First-principles data

When the (001) surface of AgAl in Fd-3m (6.0 Å film) is calculated with LDA (remark: doubtful), the vacuum work function is 4.6 eV.